Computed values

According to PBEsol on HSE06 geometries, the complex formed by magnesium on the gallium site and fluorine in an interstitial position in hexagonal gallium mononitride (charge -1, spin 1/2, about Cs symmetry, nucleus: N with 3 Ga at 1.89 to 1.95 Å, with the most spin) has an a_iso(¹⁴N) of 24.0 MHz, a ¹⁴N anisotropic hyperfine constant b (A∥ = a + 2b) of 33.3 MHz, a ¹⁴N nuclear quadrupole coupling constant of 3.16 MHz and a spin density integrated over the atom's Voronoi cell of 0.693 electrons.
According to DD-PBE0 on HSE06 geometries, Si on Al's site next to interstitial N in wurtzite AlN (P63mc) (charge +1, spin 1/2, about Cs symmetry, nucleus: N with 1 N at 1.35 Å and 3 Al at 1.88 to 1.96 Å, 1.35 Å from the atom with the most spin) has an a_iso(¹⁴N) of 8.14 MHz, a ¹⁴N anisotropic hyperfine constant b (A∥ = a + 2b) of 18.3 MHz, a ¹⁴N nuclear quadrupole coupling constant of -4.43 MHz and a spin density integrated over the atom's Voronoi cell of 0.325 electrons.
According to DD-PBE0 on HSE06 geometries, Al on B's site next to N on B's site in h-BN (P63/mmc) (at the measured lattice, charge -1, spin 1/2, about C1 symmetry, nucleus: N with 3 B at 1.43 to 1.48 Å, 1.48 Å from the atom with the most spin, the higher in isotropic coupling's size of 2 such) (remark: this charge is never the stable one; a lower, rearranged state exists) has an a_iso(¹⁴N) of 10.2 MHz, a ¹⁴N anisotropic hyperfine constant b (A∥ = a + 2b) of 2.24 MHz, a ¹⁴N nuclear quadrupole coupling constant of -0.54 MHz and a spin density integrated over the atom's Voronoi cell of 0.046 electrons.